Computed values

1. gas-phase dissociative electron attachment e⁻ + Zr(OMe)4(SMe2) → Zr(OMe)3(SMe2) + OCH3⁻: B2GP-PLYP-D3(BJ)//ωB97X-D3(BJ) (remark: not checked against measurements) thermochemical threshold energy at 0 K 3.41 eV
2. Al(CH3)2Cl2 adsorbed on Al/Ru-terminated RuAl(110): RPBE//rev-vdW-DF2 (remark: the same calculation in rev-vdW-DF2 missed its lab check; a bond is so stretched that an adsorbate may be little more than its pieces; some starts fell apart, so it may be short-lived) formation energy (against Al(s), CH4(g), HCl(g) and H2(g)) -1.12 eV
3. pristine Rh(111), band of the C-O stretch of CO bonded to three Rh (one mode per cell) at the reacting site after the step CoCp(CO)2 → Co(C5H5)(CO)* + CO*, 1.0 nm² surface cell: r²SCAN+rVV10 (remark: not checked against measurements; the product may have lower forms) infrared intensity (per cell, field normal to the surface) 57 km/mol
4. amorphous In-Ga oxide (In:Ga = 1:5), O atom (neighbours Ga at 1.82 Å (which has 4 O), Ga at 1.97 Å (4 O), In at 2.10 Å (5 O); 2.28 Å from the defect) at an O vacancy (charge +2; the missing O was bonded to 1 In and 2 Ga; nearest metals Ga at 2.2 Å, In at 2.3 Å, Ga at 2.7 Å, Ga at 2.9 Å and Ga at 3.3 Å): LAK ΔSCF on r²SCAN geometries (remark: not checked against measurements; a learned potential made the glass; without the cell's charged background, about 0.2 eV higher per unit of positive charge) core-level O 1s binding-energy shift (relative to its element's mean in the defect-free film) 0.73 eV